Calculated properties

According to HSE06 on r²SCAN+rVV10 geometries, cubic zinc-blende ZnO with 8.33% of the cations substituted by Li and 8.33% by Y (σ = 0, single SQS configuration, Zn$_{40}$Li$_4$Y$_4$O$_{48}$) (remark: not checked against measurements) has a highest occupied level relative to that of the wurtzite phase, aligned at the anions of -0.05 eV and a lowest unoccupied level relative to that of the wurtzite phase, aligned at the anions of -0.12 eV.
According to HSE06 on r²SCAN+rVV10 geometries, cubic zinc-blende AlN with 8.33% of the cations substituted by Be and 8.33% by Ti (σ = 0, single SQS configuration, Al$_{40}$Be$_4$Ti$_4$N$_{48}$) (remark: not checked against measurements) has a highest occupied level relative to that of the wurtzite phase, aligned at the anions of -0.07 eV and a lowest unoccupied level relative to that of the wurtzite phase, aligned at the anions of 0.07 eV.